AgCuTiS₃ (#11); r2SCAN; average Ag Bader charge 0.52 e; average Cu Bader charge 0.49 e; average Ti Bader charge 1.83 e; average S Bader charge -0.95 e
ScMg₃Ag (#12); r2SCAN; average Sc Bader charge 0.42 e; average Mg Bader charge 0.64 e; average Ag Bader charge -2.34 e
Sr3NbV2O9 (P2); r²SCAN+U; average Sr Bader charge 1.63 e; average Nb Bader charge 2.80 e; average V Bader charge 2.10 e; average O Bader charge -1.32 e
Cd₂ZnTe₂Se (#36); r²SCAN+rVV10; average Cd Bader charge 0.66 e; average Zn Bader charge 0.73 e; average Te Bader charge -0.62 e; average Se Bader charge -0.81 e
La₇SbS₅ (#63); r²SCAN+rVV10; average La Bader charge 1.40 e; average Sb Bader charge -1.87 e; average S Bader charge -1.59 e
C₄H₁₂Cl₄S₂Zr (#9); r²SCAN+rVV10; average Zr Bader charge 2.37 e; average C Bader charge -0.14 e; average H Bader charge 0.08 e; average S Bader charge -0.08 e; average Cl Bader charge -0.64 e
La₂Cu₃Ga₅ (#115); r2SCAN; average La Bader charge 1.49 e; average Cu Bader charge -0.44 e; average Ga Bader charge -0.33 e
Ba3In2As4 (C2/c); r²SCAN+rVV10; average Ba Bader charge 1.35 e; average In Bader charge 0.68 e; average As Bader charge -1.35 e
Mg₈RhGa₂ (#12); r2SCAN; average Mg Bader charge 1.42 e; average Rh Bader charge -5.03 e; average Ga Bader charge -3.19 e
C4H9N3O6 (P1); r²SCAN+rVV10; average C Bader charge 0.90 e; average H Bader charge 0.39 e; average O Bader charge -0.91 e; average N Bader charge -0.54 e
Hf₅Ge₂Si₂ (#64); r2SCAN; average Hf Bader charge 1.37 e; average Ge Bader charge -1.71 e; average Si Bader charge -1.71 e
C6H4N4S3 (P21/c); r²SCAN+rVV10; average C Bader charge 0.43 e; average H Bader charge 0.16 e; average N Bader charge -1.02 e; average S Bader charge 0.30 e